DFT results

At the transition-state theory on PBE0-D3(BJ) level, the gas-phase reaction In(OEt)3 → In(OH)(OEt)2 + C2H4 (remark: not checked against measurements) shows a log10 of the high-pressure rate constant in s⁻¹ (200 °C) of -12.9, a log10 of the high-pressure rate constant in s⁻¹ (300 °C) of -8.2 and a log10 of the high-pressure rate constant in s⁻¹ (400 °C) of -4.9.

At the r²SCAN with HSE06 band edges level, Mo in an interstitial position (Mo(i)) in corundum (Al2O3) (at the chemical-potential limit giving the lowest formation energy, Δμ(Mo) = 0 eV (elemental reference)) (remark: a lower state may be missing; an unsure finite-size correction; the guest may have taken a host atom's site; not checked against measurements) shows a formation energy with Fermi level at valence band top (charge +5) of -7.54 eV, a formation energy with Fermi level at valence band top (charge +4) of -6.30 eV, a formation energy with Fermi level at valence band top (charge +3) of -3.85 eV and a formation energy with Fermi level in mid gap of 8.31 eV.

At the detailed balance with unit sticking on RPBE//rev-vdW-DF2 level, MoCl4 adsorbed on the Si-terminated (10-11) surface of hexagonal MoSi2 (remark: the same calculation in rev-vdW-DF2 missed its lab check on binding energies; the surface itself rearranges; some starts fell apart, so it may be short-lived) shows a log10 of the desorption rate constant in s⁻¹ (200 °C) of 10.8, a log10 of the desorption rate constant in s⁻¹ (300 °C) of 12.1 and a log10 of the desorption rate constant in s⁻¹ (400 °C) of 12.9.

According to harmonic transition-state theory on rev-vdW-DF2, the reaction Al(acac)(CH3)* → Al(acac)* + CH3* on Al/Co-terminated CoAl(110) (acac: acetylacetonate) (remark: this method missed its lab check on barriers; the program warned about an electronic state) has a log10 of the forward rate constant in s⁻¹ (200 °C) of 8.2, a log10 of the forward rate constant in s⁻¹ (300 °C) of 9.3 and a log10 of the forward rate constant in s⁻¹ (400 °C) of 10.1.

At the transition-state theory on r²SCAN+rVV10 level, the etch step (*N)3SiF + COF2(g) → (*N)2SiF2 + *N(COF) (COF2 breaking the Si-N back bond) on F/NH-terminated a-Si3N4 (4.3 F/nm², 4.3 NH/nm²) (fourfold-coordinated Si, initially 1.58 Å from F and 1.73/1.77/1.80 Å from its N neighbors, 1.77 Å bond dissociates, 1.16 nm² simulation cell) (remark: this method missed its lab check on barriers; its edge-sharing tetrahedra may be unusually reactive; one patch of a glass that a learned potential made; one site of one small amorphous model; the surface is metastable, as it has a lower form) shows a log10 of the rate of crossing the barrier in s⁻¹ (from the gas at 1 Torr, per free site, 25 °C) of -9.6, a log10 of the rate of crossing the barrier in s⁻¹ (from the gas at 1 Torr, per free site, 250 °C) of -5.5, a log10 of the rate of crossing the barrier in s⁻¹ (from the gas at 1 Torr, per free site, 600 °C) of -3.1, a log10 of the rate constant of crossing the barrier in s⁻¹ (from the adsorbed state, 25 °C) of -5.8, a log10 of the rate constant of crossing the barrier in s⁻¹ (from the adsorbed state, 250 °C) of 2.3 and a log10 of the rate constant of crossing the barrier in s⁻¹ (from the adsorbed state, 600 °C) of 6.6.

At the transition-state theory on optB88-vdW//r²SCAN+rVV10 level, H2 adsorbed on a full inhibitor layer of pivalic acid (bound by tBuCOOH + OH* → C5H9O2* + H2O; 0.7 per nm²) on SiOCH model surface of methylated a-SiO2 (2.8 Si-CH3/nm², 1.4 OH/nm²) (1.45 nm² supercell, gas pressure 10 Pa) (remark: r2SCAN+rVV10 missed its lab check on layers' densities and losses; one patch of a glass that a learned potential made; the slab may have a lower form) shows a log10 of the equilibrium fractional coverage by the intact molecule, ignoring reactions (250 °C) of -6.2.

According to transition-state theory on ωB97M-V//r²SCAN+rVV10 with a CCSD(T) cluster correction, the reaction PH3(g) + Cl* → PH2* + HCl(g) (exchange with a surface group; the two bonds swap partners) at a surface Ge atom next to Si on Cl-passivated Si(001)-(2×1) (lateral cell area of 2.36 nm²) (remark: not checked against measurements) has a log10 of the rate of crossing the barrier in s⁻¹ (from the gas at 1 Torr, per free site, 400 °C) of -2.9, a log10 of the rate of crossing the barrier in s⁻¹ (from the gas at 1 Torr, per free site, 600 °C) of -1.7, a log10 of the rate of crossing the barrier in s⁻¹ (from the gas at 1 Torr, per free site, 800 °C) of -0.9 and a log10 of the rate of crossing the barrier in s⁻¹ (from the gas at 1 Torr, per free site, 1000 °C) of -0.3.

At the r²SCAN+rVV10//rev-vdW-DF2 level, surface-bound SiH2CH3 on PtSi (011) in the b < a < c axis setting, Si-terminated (remark: the same calculation in rev-vdW-DF2 missed its lab check) shows a formation energy (against CH4(g), SiH4(g) and H2(g)) of -0.92 eV.